Relaxed structures from a DFT study of Na on Sn's site in Zn2SnO4 (P4122)

They can include metastable forms and reference structures, such as a clean host or a free molecule. Learned potentials proposed many of the starting structures, and made any amorphous part.

A periodic cell (NaO64Sn15Zn32, charge +3), relaxed in HSE06 with forces of up to 0.22 eV/Å left:
112
Lattice="6.133 6.133 -8.6148 6.133 -6.133 -8.6148 -6.133 6.133 -8.6148" pbc="T T T"
Zn 4.709 6.134 -23.737
O 6.02 4.559 -23.63
O 4.517 3.228 -21.673
O 4.518 6.063 -21.629
O 7.716 3.184 -21.481
Zn 6.068 4.712 -21.52
Zn 4.559 7.645 -20.493
O 2.951 4.553 -19.505
O 6.222 4.563 -19.471
Sn 7.577 3.068 -19.431
O 6.155 1.588 -19.302
O 9.05 1.576 -19.326
Sn 1.535 3.023 -19.348
O 2.942 7.735 -19.305
Zn 4.616 4.576 -18.332
Na 3.533 1.419 -17.738
O 7.814 3.004 -17.368
O 7.66 0.153 -17.288
Sn 9.237 1.449 -17.275
O 1.576 2.846 -17.322
O 1.568 6.148 -17.31
O 1.603 8.981 -17.336
O 10.775 0.133 -17.211
Zn 6.305 1.682 -17.202
O 4.596 6.172 -17.171
Sn 3.072 7.468 -17.246
O 4.779 2.987 -17.107
O 1.779 0.102 -16.457
Zn 1.528 4.488 -16.217
O 2.872 0.414 -15.893
Zn 1.481 10.137 -15.841
O 9.32 1.602 -15.209
Sn 4.797 3.242 -15.158
O 3.21 7.71 -15.187
O -0.046 7.757 -15.157
O 2.83 1.45 -15.138
O -0.162 1.588 -15.116
O 6.119 1.7 -15.142
Sn -1.486 3.101 -15.084
Zn -1.342 6.144 -15.111
Sn -1.489 9.196 -15.101
O 9.321 -1.56 -15.028
O -0.071 4.548 -15.047
O 3.177 4.472 -15.011
O 6.138 4.678 -15.027
Zn 4.805 6.215 -15.047
Zn 5.506 0.06 -14.552
Zn 1.557 7.631 -13.996
Zn 7.835 1.625 -13.937
Zn 1.142 1.553 -13.733
O 4.556 3.171 -13.111
O 4.569 -2.935 -13.042
Sn 9.148 -1.427 -12.965
O -1.609 3.208 -13.008
Zn 0.021 4.75 -12.974
O -1.534 6.049 -13.026
O 4.572 6.042 -12.996
O 7.672 -2.896 -12.854
Sn 3.059 -1.46 -12.927
O 1.545 -0.107 -12.875
O 4.563 -0.095 -12.906
O 7.601 -0.082 -12.944
Sn 3.075 4.681 -12.948
Zn 6.143 4.732 -12.929
O 1.586 6.042 -12.871
O 1.575 3.208 -12.831
O 7.725 3.237 -12.819
Zn 6.097 -1.615 -12.723
Zn -1.567 7.696 -11.951
Zn 4.587 1.592 -11.823
Zn 4.577 7.662 -11.849
O -3.313 7.629 -11.036
O 2.946 -1.594 -10.896
O 2.973 4.545 -10.889
O -3.186 4.575 -10.863
Zn 1.386 -0.006 -10.77
Zn 7.497 -0.005 -10.792
O 0.074 1.611 -10.77
Sn 1.494 3.076 -10.775
Sn 7.586 3.09 -10.764
O 0.106 4.56 -10.836
O 6.289 4.645 -10.786
Zn 1.359 6.161 -10.783
O 6.195 -4.556 -10.704
O 6.252 -1.615 -10.747
O 2.942 1.581 -10.711
O 6.223 1.6 -10.742
Zn -1.524 4.023 -10.071
Zn 4.578 -1.539 -9.697
Zn 4.619 4.615 -9.699
O 1.591 0.101 -8.719
O 1.602 2.931 -8.738
Zn 6.118 -4.508 -8.636
O 4.569 0.082 -8.582
Zn 6.14 1.347 -8.643
Zn 0.02 1.368 -8.636
Sn 3.09 1.454 -8.649
O -1.606 2.865 -8.56
O 4.539 -3.17 -8.534
O 4.556 2.953 -8.548
Zn 1.611 -1.482 -7.573
Zn 1.601 4.586 -7.637
O 3.205 1.583 -6.586
O -0.071 4.545 -6.585
O -0.05 1.622 -6.546
Sn -1.432 3.073 -6.508
O 3.207 -1.564 -6.389
O -2.976 4.437 -6.348
Zn 1.574 1.596 -5.416
O 1.555 -0.092 -4.393
Sn 3.075 -1.403 -4.343
Zn 1.371 0.12 -2.419

A periodic cell (NaO64Sn15Zn32, charge +3), relaxed in HSE06 with forces of up to 0.34 eV/Å left:
112
Lattice="6.133 6.133 -8.6148 6.133 -6.133 -8.6148 -6.133 6.133 -8.6148" pbc="T T T"
Zn 4.725 6.129 -23.743
O 4.541 3.251 -21.679
O 4.56 6.041 -21.664
O 7.722 3.209 -21.461
Zn 6.116 4.719 -21.533
Zn 4.555 7.587 -20.574
O 2.973 4.559 -19.501
Sn 1.596 3.017 -19.39
Sn 7.566 3.073 -19.41
O 6.211 4.574 -19.45
O 6.138 1.58 -19.306
O 9.042 1.581 -19.294
O 3.043 7.841 -19.251
Zn 4.603 4.551 -18.281
O 7.603 0.159 -17.275
O 7.766 3.002 -17.34
O 1.416 3.087 -17.279
O 1.564 6.223 -17.301
O 1.624 9.058 -17.301
O 10.714 0.116 -17.201
Sn 9.184 1.449 -17.239
Zn 6.225 1.719 -17.176
Sn 3.079 7.526 -17.184
O 4.656 2.942 -17.134
O 4.572 6.181 -17.132
O 1.827 0.206 -16.726
O 2.919 0.849 -16.486
Zn 1.512 4.709 -16.07
Zn 1.595 10.375 -15.885
O 3.018 1.387 -15.226
O -0.127 1.598 -15.159
O 9.292 1.606 -15.181
Sn 4.683 3.166 -15.181
O 5.989 1.584 -15.13
Sn -1.49 3.093 -15.078
Zn -1.392 6.168 -15.086
O -0.061 7.739 -15.14
O 3.196 7.751 -15.134
Sn -1.457 9.217 -15.112
O 9.327 -1.556 -15.026
O 3.161 4.54 -14.989
O -0.111 4.581 -15.008
O 6.082 4.589 -15.021
Zn 4.795 6.176 -15.031
O -0.076 10.7 -15.035
O 3.276 -1.533 -14.941
Zn 4.96 0.017 -14.755
Zn 7.69 1.574 -13.968
Zn 1.54 7.668 -13.976
Zn 1.307 1.538 -13.865
O 4.51 3.156 -13.111
O 4.573 -2.925 -12.985
Sn 9.175 -1.422 -12.965
O -1.608 3.198 -13.007
O 4.58 6.044 -12.957
O -1.575 6.071 -12.976
Sn 3.07 -1.441 -12.871
O 7.678 -0.063 -12.85
Sn 3.073 4.691 -12.924
Zn 6.139 4.708 -12.945
Zn 0.003 4.779 -12.943
O 1.577 6.055 -12.856
O 7.714 -2.914 -12.847
Zn 6.144 -1.5 -12.802
O 1.557 -0.08 -12.834
O 4.589 -0.092 -12.846
O 1.578 3.204 -12.837
O 7.707 3.221 -12.813
Zn -1.608 7.78 -11.962
Zn 4.594 1.599 -11.811
O -3.12 4.536 -10.869
O 2.958 4.564 -10.866
O 2.933 -1.593 -10.847
Zn 1.362 0.013 -10.752
Zn 7.488 -0.022 -10.759
Sn 1.492 3.093 -10.775
O 0.062 4.561 -10.823
O 6.301 4.652 -10.77
Zn 1.363 6.166 -10.766
O -3.249 7.623 -10.813
O 6.28 -1.649 -10.739
O 2.919 1.587 -10.694
O 6.247 1.605 -10.717
O -0.016 1.703 -10.719
Sn 7.597 3.103 -10.744
O 6.235 -4.541 -10.642
Zn -1.483 3.522 -10.292
Na -1.875 6.218 -9.807
Zn 4.588 -1.536 -9.697
Zn 4.619 4.609 -9.702
O 1.57 0.108 -8.697
O 1.595 2.95 -8.725
Zn 6.058 -4.595 -8.637
O 4.566 0.092 -8.581
Zn 0.014 1.37 -8.572
Zn 6.126 1.406 -8.625
Sn 3.078 1.461 -8.635
O 4.56 2.954 -8.555
O 4.534 -3.181 -8.524
O -1.581 2.876 -8.483
Zn 1.55 4.609 -7.586
Zn 1.563 -1.488 -7.547
O 3.215 1.597 -6.579
O -0.055 1.601 -6.496
O 3.193 -1.562 -6.384
Sn -1.42 3.075 -6.434
O -0.071 4.584 -6.442
Zn 1.586 1.581 -5.414
Sn 3.062 -1.423 -4.342
O 1.556 -0.084 -4.347
Zn -1.543 1.547 -3.2
Zn 1.392 0.117 -2.357

A periodic cell (NaO64Sn15Zn32, charge +3), relaxed in DD-RSH-CAM with forces of up to 0.12 eV/Å left:
112
Lattice="6.133 6.133 -8.6148 6.133 -6.133 -8.6148 -6.133 6.133 -8.6148" pbc="T T T"
Zn 4.689 6.09 -23.709
O 4.548 3.234 -21.683
O 4.547 6.026 -21.599
O 7.75 3.201 -21.455
Zn 6.12 4.705 -21.532
Zn 4.553 7.607 -20.491
O 2.97 4.499 -19.472
O 6.248 4.559 -19.451
Sn 1.589 2.974 -19.42
Sn 7.59 3.067 -19.414
O 6.174 1.59 -19.299
O 9.055 1.582 -19.288
O 2.981 7.772 -19.245
Zn 4.633 4.551 -18.289
Na 4.241 0.82 -18.119
O 7.829 3.02 -17.351
O 7.636 0.176 -17.258
O 1.581 6.207 -17.268
O 1.632 9.051 -17.307
O 10.679 0.073 -17.185
Sn 9.223 1.448 -17.247
Zn 0.006 7.527 -17.227
Sn 3.075 7.531 -17.198
Zn 6.371 1.743 -17.065
O 4.76 2.929 -17.098
O 4.573 6.194 -17.142
O 1.559 0.086 -17.05
O 1.585 2.813 -17.015
O 2.656 0.836 -16.639
O 2.268 2.021 -16.083
Zn 1.511 4.697 -16.046
Zn 1.576 10.557 -16.01
O 9.257 1.608 -15.193
Sn 4.764 3.244 -15.161
O 3.222 7.76 -15.158
O -0.213 1.548 -15.077
O 5.917 1.567 -15.091
Sn -1.513 3.065 -15.069
Zn -1.393 6.138 -15.091
O -0.076 7.711 -15.13
Sn -1.441 9.2 -15.103
O 9.341 -1.577 -14.991
O 3.304 -1.504 -14.962
O -0.12 4.531 -15.007
O 3.204 4.547 -14.983
O 6.133 4.638 -14.998
Zn 4.786 6.205 -15.031
O -0.082 10.676 -15.013
Zn 4.962 -0.052 -14.771
Zn 1.551 7.669 -13.995
Zn 7.715 1.54 -13.917
Zn 1.13 1.547 -13.73
O 4.495 3.151 -13.129
O 4.579 -2.923 -13.016
O -1.619 3.188 -13.002
O -1.562 6.02 -12.998
O 4.577 6.031 -12.958
Sn 3.078 -1.462 -12.894
Sn 9.192 -1.451 -12.936
O 1.581 -0.098 -12.864
O 4.587 -0.116 -12.863
Sn 3.076 4.683 -12.926
Zn 0.013 4.752 -12.949
Zn 6.164 4.758 -12.895
O 1.592 6.036 -12.874
O 7.714 -2.911 -12.847
Zn 6.152 -1.519 -12.777
O 7.686 -0.11 -12.832
O 1.58 3.204 -12.818
O 7.715 3.204 -12.798
Zn -1.556 7.72 -12.021
Zn 4.608 1.573 -11.814
O 2.95 -1.605 -10.873
O -3.161 4.536 -10.866
O 2.959 4.542 -10.888
O -3.239 7.647 -10.932
Zn 1.405 -0.001 -10.752
Sn 1.508 3.071 -10.762
O 0.117 4.546 -10.832
O 6.288 4.604 -10.783
Zn 1.369 6.166 -10.768
O 6.327 -1.692 -10.689
Zn 7.535 -0.043 -10.733
O 0.068 1.64 -10.743
O 2.946 1.59 -10.68
O 6.253 1.574 -10.709
Sn 7.591 3.071 -10.742
O 6.262 -4.555 -10.646
Zn -1.502 3.837 -10.149
Zn 4.603 -1.562 -9.674
Zn 4.613 4.578 -9.703
O 1.592 0.124 -8.693
O 1.623 2.947 -8.732
Zn 6.053 -4.711 -8.626
O 4.564 0.089 -8.576
Zn 0.019 1.374 -8.602
Sn 3.091 1.462 -8.627
O 4.558 -3.223 -8.505
O -1.572 2.866 -8.508
O 4.567 2.933 -8.533
Zn 1.583 4.596 -7.576
Zn 1.613 -1.46 -7.548
O 3.224 1.598 -6.581
O -0.056 1.606 -6.507
Sn -1.412 3.074 -6.458
O -0.054 4.552 -6.457
O 3.206 -1.58 -6.36
Zn 1.588 1.558 -5.404
Sn 3.062 -1.442 -4.326
O 1.583 -0.096 -4.302
Zn -1.524 1.542 -3.206
Zn 1.463 0.063 -2.245

A periodic cell (NaO64Sn15Zn32, charge +2, net moment 1 μB), relaxed in DD-RSH-CAM with forces of up to 0.14 eV/Å left:
112
Lattice="6.133 6.133 -8.6148 6.133 -6.133 -8.6148 -6.133 6.133 -8.6148" pbc="T T T"
Zn 4.677 6.098 -23.692
O 4.507 3.193 -21.658
O 4.541 6.032 -21.601
O 7.733 3.182 -21.456
Zn 6.093 4.712 -21.505
Zn 4.578 7.65 -20.468
O 2.929 4.513 -19.524
O 6.188 1.567 -19.356
Sn 7.566 3.045 -19.403
O 6.217 4.528 -19.447
O 9.041 1.568 -19.271
O 2.93 7.741 -19.291
Zn 4.595 4.527 -18.284
Na 3.308 1.262 -17.407
O 1.693 3.349 -17.355
O 7.637 0.085 -17.283
Zn 6.118 1.528 -17.251
O 7.719 2.933 -17.348
O 1.562 6.261 -17.295
Sn 3.092 7.551 -17.257
O 1.616 9.042 -17.336
O 10.634 0.055 -17.189
Sn 9.118 1.425 -17.215
O 4.546 6.186 -17.176
O 4.656 2.948 -17.096
O 1.514 2.279 -16.67
Zn 1.552 4.911 -15.922
Zn 1.532 10.127 -15.766
O 9.288 1.583 -15.187
O 3.165 7.745 -15.194
O -0.175 1.508 -15.107
O 6.019 1.566 -15.114
Sn -1.48 3.039 -15.07
Sn 4.714 3.113 -15.122
Zn -1.411 6.12 -15.088
Zn 4.757 6.129 -15.067
O -0.069 7.72 -15.136
Sn -1.489 9.163 -15.078
Zn 4.829 -0.021 -15.016
O 3.204 1.524 -14.957
O -0.11 4.534 -15.011
O 6.069 4.569 -15.023
O -0.117 10.648 -15.011
O 3.215 4.562 -14.942
Zn 7.661 1.549 -13.982
Zn 1.391 1.519 -13.902
Zn 1.536 7.633 -13.947
O 4.544 -2.943 -13.026
Sn 9.186 -1.441 -12.955
O 4.544 -0.091 -12.992
O -1.608 3.177 -13.027
O 4.567 3.203 -13.05
Zn 6.135 4.702 -12.958
O -1.582 6.022 -12.993
O 4.567 6.037 -12.951
O 7.695 -2.922 -12.923
Sn 3.07 -1.462 -12.902
Zn 6.129 -1.42 -12.928
O 1.555 -0.135 -12.862
O 7.689 -0.096 -12.877
Zn -0.006 4.713 -12.923
Sn 3.091 4.664 -12.895
O 1.584 6.002 -12.878
O 1.602 3.183 -12.826
O 7.716 3.213 -12.81
Zn 4.593 1.555 -11.861
Zn -1.607 7.666 -11.868
Zn 4.532 7.672 -11.853
Sn 7.622 -3.101 -10.914
O 2.932 -1.627 -10.875
O 0.112 4.508 -10.86
O 2.943 4.509 -10.866
O -3.2 4.564 -10.875
O 6.242 -1.629 -10.834
Zn 1.379 -0.031 -10.766
Zn 7.514 -0.009 -10.786
Sn 1.472 3.029 -10.782
Sn 7.589 3.084 -10.765
O 6.293 4.635 -10.759
Zn 1.353 6.116 -10.764
O -3.34 7.656 -10.837
O 6.222 -4.554 -10.656
O 0.089 1.562 -10.735
O 2.946 1.565 -10.689
O 6.227 1.601 -10.734
Zn -1.516 4.351 -9.826
Zn 4.589 -1.56 -9.711
Zn 4.589 4.547 -9.705
Zn 5.871 -4.714 -8.727
O 1.587 0.075 -8.687
O 1.602 2.904 -8.735
O 4.564 0.066 -8.58
Zn 0.002 1.354 -8.631
Sn 3.077 1.425 -8.648
Zn 6.108 1.4 -8.649
O 4.516 -3.228 -8.516
O -1.58 2.873 -8.519
O 4.55 2.909 -8.519
O -1.311 5.91 -8.534
Zn 1.549 -1.543 -7.555
Zn 1.543 4.558 -7.571
O 3.205 1.556 -6.595
O -0.099 1.558 -6.533
Sn -1.44 3.038 -6.463
O 3.206 -1.619 -6.384
O -0.09 4.528 -6.426
O 3.197 4.535 -6.388
O -2.927 4.513 -6.347
Zn 1.551 1.535 -5.464
O 1.571 -0.123 -4.379
Sn 3.074 -1.469 -4.341
Zn 1.416 0.077 -2.418

A periodic cell (NaO64Sn15Zn32, charge +1), relaxed in DD-RSH-CAM with forces of up to 0.36 eV/Å left:
112
Lattice="6.133 6.133 -8.6148 6.133 -6.133 -8.6148 -6.133 6.133 -8.6148" pbc="T T T"
Zn 4.645 6.111 -23.684
O 4.526 3.213 -21.666
O 4.535 6.042 -21.589
O 7.73 3.188 -21.452
Zn 6.105 4.728 -21.518
Zn 4.565 7.667 -20.444
O 2.944 4.526 -19.495
O 6.239 4.55 -19.471
O 6.203 1.558 -19.384
Sn 7.564 3.043 -19.394
O 9.054 1.576 -19.277
O 2.92 7.731 -19.269
Zn 4.625 4.567 -18.303
Na 3.57 1.299 -17.703
O 7.727 2.92 -17.352
O 7.724 0.057 -17.297
O 1.569 6.228 -17.276
O 1.603 9.023 -17.317
O 10.667 0.081 -17.178
Zn 6.111 1.364 -17.224
Sn 9.148 1.437 -17.226
O 4.77 3.006 -17.15
O 1.698 3.132 -17.216
O 4.567 6.2 -17.177
Sn 3.091 7.541 -17.233
O 1.887 1.851 -16.627
Zn 7.67 4.578 -16.175
Zn 1.539 4.758 -15.988
Zn 1.546 10.155 -15.775
O 2.604 1.923 -15.441
O 9.253 1.595 -15.184
Sn 4.694 3.142 -15.209
O 3.177 7.724 -15.172
Zn 4.894 -0.126 -15.146
O -0.229 1.546 -15.128
O 5.951 1.578 -15.071
Sn -1.534 3.065 -15.058
Zn -1.404 6.132 -15.078
Zn 4.756 6.13 -15.052
O -0.071 7.734 -15.125
Sn -1.485 9.185 -15.086
O 9.328 -1.586 -14.988
O -0.128 4.532 -15
O 3.238 4.623 -14.964
O 6.07 4.571 -15.015
O -0.11 10.668 -15.026
Zn 7.622 1.556 -13.974
Zn 1.311 1.539 -13.9
Zn 1.546 7.628 -13.945
O 4.482 3.136 -13.142
O 4.546 -2.972 -12.995
O 4.557 -0.114 -13.032
O -1.631 3.182 -13.015
Zn 6.135 4.686 -12.966
O -1.578 6.019 -13.005
O 7.698 -2.914 -12.856
Sn 3.081 -1.47 -12.903
Zn 6.141 -1.44 -12.897
Sn 9.181 -1.442 -12.934
O 1.577 -0.116 -12.893
O 7.694 -0.086 -12.854
Zn -0.012 4.708 -12.908
Sn 3.083 4.654 -12.914
O 1.587 6.001 -12.872
O 4.579 6.015 -12.913
O 1.578 3.19 -12.823
O 7.702 3.212 -12.796
Zn 4.592 1.53 -11.901
Zn -1.572 7.675 -11.919
Zn 4.564 7.657 -11.808
O -3.332 7.664 -10.984
O 2.936 -1.611 -10.874
O 0.106 4.51 -10.85
O 2.958 4.496 -10.881
O -3.215 4.574 -10.855
Sn 7.657 -3.097 -10.812
O 6.263 -1.633 -10.773
Zn 1.403 -0.02 -10.773
Zn 7.524 -0.001 -10.77
Sn 1.465 3.038 -10.779
Sn 7.591 3.087 -10.75
O 6.278 4.621 -10.766
Zn 1.358 6.106 -10.763
O 0.096 1.556 -10.743
O 2.947 1.563 -10.69
O 6.219 1.6 -10.733
O 6.253 -4.563 -10.562
Zn 4.587 -1.557 -9.694
Zn -1.478 4.519 -9.652
Zn 4.59 4.574 -9.698
O 1.59 0.075 -8.683
O 1.599 2.901 -8.734
Zn 5.926 -4.652 -8.61
O 4.564 0.076 -8.567
Zn 0.007 1.367 -8.626
Sn 3.074 1.432 -8.64
Zn 6.119 1.385 -8.637
O 4.504 -3.199 -8.5
O -1.577 2.862 -8.49
O 4.548 2.919 -8.52
O -1.286 5.97 -8.452
Zn 1.529 4.557 -7.57
O 3.206 1.577 -6.584
O -0.083 1.53 -6.508
O 3.177 -1.597 -6.361
Sn -1.421 3.01 -6.437
O -0.019 4.437 -6.342
O -2.919 4.474 -6.33
Zn 1.56 1.557 -5.418
O 1.554 -0.126 -4.374
Sn 3.063 -1.457 -4.307
Zn 1.414 0.076 -2.404

A periodic cell (NaO64Sn15Zn32, net moment 1 μB), relaxed in DD-RSH-CAM with forces of up to 0.23 eV/Å left:
112
Lattice="6.133 6.133 -8.6148 6.133 -6.133 -8.6148 -6.133 6.133 -8.6148" pbc="T T T"
Zn 4.778 6.153 -23.721
O 4.546 3.222 -21.661
O 4.571 6.048 -21.625
Zn 6.134 4.74 -21.529
O 7.725 3.186 -21.423
Zn 4.591 7.655 -20.485
O 2.957 4.564 -19.506
Sn 7.573 3.07 -19.384
O 6.237 4.569 -19.45
O 6.183 1.59 -19.293
O 9.045 1.588 -19.272
O 2.954 7.737 -19.28
Zn 4.613 4.569 -18.289
O 1.368 3.045 -17.378
O 7.655 0.148 -17.26
O 7.769 2.977 -17.336
O 1.564 6.209 -17.3
O 1.595 8.999 -17.349
O 10.741 0.148 -17.202
Sn 9.198 1.462 -17.231
Na 3.065 1.726 -17.231
Zn 6.195 1.672 -17.172
O 4.566 6.209 -17.162
Sn 3.065 7.522 -17.23
O 4.762 3.045 -17.084
Zn 1.517 4.569 -16.173
Zn 7.648 4.617 -16.141
Zn 1.586 10.377 -15.97
O -0.053 1.591 -15.169
O 9.351 1.588 -15.189
O 3.176 7.736 -15.182
O 5.951 -1.501 -15.079
O 6.042 1.564 -15.135
Sn -1.443 3.07 -15.078
Sn 4.642 3.078 -15.082
Zn -1.391 6.148 -15.078
Zn 4.74 6.131 -15.06
O -0.083 7.738 -15.135
Sn -1.469 9.206 -15.083
O 9.335 -1.57 -15
O 3.302 1.57 -14.996
O -0.106 4.57 -15.012
O 3.173 4.564 -14.955
O 6.036 4.564 -14.988
O -0.078 10.68 -15.049
O 3.197 -1.635 -14.888
Zn 4.659 0.112 -14.873
Zn 1.615 1.548 -14.014
Zn 7.682 1.545 -14.016
Zn 1.539 7.655 -13.976
O 4.554 -2.944 -13.004
O -1.595 3.186 -13.039
O 4.561 3.253 -12.987
O -1.59 6.03 -12.986
O 4.54 6.057 -12.956
O 7.702 -2.88 -12.86
Sn 3.076 -1.47 -12.86
Zn 6.147 -1.411 -12.916
Sn 9.205 -1.436 -12.939
O 1.587 -0.103 -12.861
O 4.564 -0.113 -12.87
O 7.723 -0.076 -12.89
Zn -0.004 4.74 -12.932
Sn 3.058 4.697 -12.908
Zn 6.116 4.723 -12.931
O 1.584 3.221 -12.8
O 7.709 3.189 -12.842
O 1.559 6.048 -12.836
Zn 4.575 1.585 -11.844
Zn -1.618 7.681 -11.833
Zn 4.581 7.678 -11.831
O -3.2 4.498 -10.96
O 6.226 -1.569 -10.859
O -3.305 7.703 -10.851
Sn 7.62 -3.055 -10.765
O 2.929 -1.602 -10.841
Zn 1.388 0.015 -10.769
Zn 7.523 -0.003 -10.787
Sn 1.466 3.073 -10.764
Sn 7.588 3.063 -10.792
O 0.075 4.547 -10.798
O 2.928 4.564 -10.847
O 6.312 4.632 -10.767
O 6.221 -4.569 -10.712
O 0.08 1.605 -10.712
O 2.926 1.602 -10.658
O 6.222 1.601 -10.732
Zn 1.352 6.153 -10.741
Zn -1.59 4.244 -9.878
Zn 4.615 -1.517 -9.706
Zn 4.622 4.624 -9.7
Zn 6.067 -4.461 -8.675
O 1.577 0.115 -8.662
O 1.587 2.956 -8.713
O -2.424 5.753 -8.661
O 4.553 0.115 -8.57
Zn -0.002 1.392 -8.6
Zn 6.133 1.392 -8.632
Sn 3.065 1.473 -8.616
O -3.712 5.753 -8.572
O 4.494 -3.156 -8.511
O -1.598 2.866 -8.498
O 4.543 2.956 -8.519
Zn 1.508 4.624 -7.532
O 3.204 1.602 -6.574
O -0.092 1.601 -6.5
O 3.201 -1.602 -6.392
Sn -1.458 3.063 -6.44
Zn 1.556 1.585 -5.388
Sn 3.055 -1.469 -4.373
O 1.566 -0.114 -4.362
Zn 1.471 0.112 -2.359

A periodic cell (NaO64Sn15Zn32, charge -1), relaxed in DD-RSH-CAM with forces of up to 0.11 eV/Å left:
112
Lattice="6.133 6.133 -8.6148 6.133 -6.133 -8.6148 -6.133 6.133 -8.6148" pbc="T T T"
Zn 4.777 6.15 -23.723
O 4.56 3.229 -21.674
O 4.568 6.052 -21.626
Zn 6.139 4.739 -21.546
O 7.723 3.185 -21.414
Zn 4.581 7.668 -20.476
O 2.869 1.61 -19.483
O 2.954 4.571 -19.516
O 6.239 4.566 -19.451
Sn 7.58 3.071 -19.381
O 6.196 1.596 -19.291
O 9.056 1.594 -19.269
O 2.938 7.707 -19.288
Zn 4.606 4.568 -18.292
O 1.369 3.064 -17.391
O 7.655 0.148 -17.261
O 7.763 2.971 -17.331
O 1.566 6.211 -17.293
O 1.589 8.994 -17.35
O 10.741 0.148 -17.201
Sn 9.198 1.453 -17.23
Na 3.065 1.713 -17.231
Zn 6.167 1.662 -17.183
O 4.564 6.211 -17.169
Sn 3.065 7.535 -17.231
O 4.761 3.064 -17.07
Zn 1.524 4.568 -16.17
Zn 7.636 4.611 -16.134
Zn 1.615 10.552 -16.086
O 6.006 1.532 -15.156
O -0.065 1.596 -15.171
O 9.339 1.594 -15.192
O 3.193 7.707 -15.175
Zn 4.508 0.042 -15.098
Sn -1.45 3.07 -15.081
Sn 4.641 3.062 -15.064
Zn -1.389 6.149 -15.074
Zn 4.737 6.115 -15.062
O -0.084 7.728 -15.13
Sn -1.449 9.212 -15.097
O -0.07 10.685 -15.069
O 9.341 -1.571 -15.004
O 3.261 1.61 -14.978
O -0.109 4.566 -15.011
O 6.039 4.554 -14.966
O 3.177 4.571 -14.946
Zn 7.644 1.539 -14.035
Zn 1.595 1.553 -14.006
Zn 1.55 7.668 -13.987
O 4.558 -2.957 -12.998
Zn 6.138 -1.371 -12.962
O -1.593 3.186 -13.048
O 4.558 3.255 -12.974
O -1.586 6.026 -12.987
O 7.705 -2.878 -12.873
Sn 3.082 -1.471 -12.869
Sn 9.205 -1.438 -12.943
O 1.583 -0.107 -12.86
O 4.548 -0.109 -12.936
O 7.725 -0.075 -12.904
Zn -0.009 4.739 -12.916
Sn 3.057 4.695 -12.903
Zn 6.125 4.763 -12.886
O 4.538 6.058 -12.943
O 1.57 3.229 -12.788
O 7.705 3.177 -12.848
O 1.562 6.053 -12.836
Zn 4.571 1.56 -11.876
Zn -1.598 7.687 -11.841
O -3.182 4.455 -10.972
O 6.224 -1.578 -10.882
Sn 7.622 -3.07 -10.783
O 2.933 -1.599 -10.844
Zn 1.386 0.016 -10.773
Zn 7.526 -0.018 -10.785
Sn 7.585 3.049 -10.795
Sn 1.446 3.079 -10.75
O 0.066 4.552 -10.778
O 2.922 4.562 -10.843
O 6.309 4.607 -10.758
O 6.257 -4.601 -10.691
O 0.081 1.595 -10.717
O 2.921 1.605 -10.66
O 6.216 1.578 -10.742
Zn 1.353 6.149 -10.739
Zn -4.511 6.174 -10.75
Zn -1.618 4.418 -9.761
Zn 4.627 -1.522 -9.713
Zn 4.626 4.622 -9.703
Zn 6.096 -4.471 -8.664
O 1.577 0.108 -8.66
O 1.589 2.95 -8.705
O -3.797 5.795 -8.673
O 4.553 0.109 -8.572
Zn -0.007 1.396 -8.601
Zn 6.137 1.396 -8.631
Sn 3.065 1.468 -8.617
O -2.339 5.795 -8.559
O 4.5 -3.162 -8.516
O -1.592 2.861 -8.496
O 4.542 2.95 -8.527
Zn 1.504 4.623 -7.529
O 3.209 1.605 -6.572
O -0.086 1.579 -6.49
O -0.179 4.607 -6.474
O 3.197 -1.599 -6.388
Sn -1.455 3.049 -6.436
O -2.954 4.455 -6.261
Zn 1.558 1.56 -5.357
Sn 3.048 -1.47 -4.364
O 1.581 -0.109 -4.296
Zn -1.514 1.538 -3.197
